DFT (r2SCAN) gives HfSi3Ge3C7 in Cm a ΔH_mix relative to HfSi6C7 (Imm2) and HfGe6C7 (Imm2) of 2.335 meV/atom.